Calculations on a Si atom (in a molecule with no bond to the surface; bonded to 3 O and C) of intact adsorbed SiMe(OMe)3 on hydroxylated α-cristobalite SiO₂(101) (single silanols, 4.9 OH/nm²) (coverage 0.61 per nm²) with PBEsol ΔSCF on r²SCAN+rVV10 geometries (remark: its lab check passed, but had no case like this) yield a binding energy E_b of the silicon 2p3/2 level with respect to the vacuum level of the surface without adsorbates (calibrated to one measured line) of 108.11 eV and an E_B(Si 2p3/2) − E_B(substrate Si 2p3/2) of -0.29 eV.